| compound | symmetry | system | theory | result |
|---|---|---|---|---|
| Pd8Cu3 intermetallic | C2/m, no. 12 | (001) slab, film thickness 9.4 Å | PBEsol | calculated band gap 0.00 eV |
| Sr3PtPd8 intermetallic | C2/m, no. 12 | neutral interstitial strontium, 36-site supercell | PBEsol | density of states within about 0.4 eV of the Fermi level 0.587 states/eV per atom |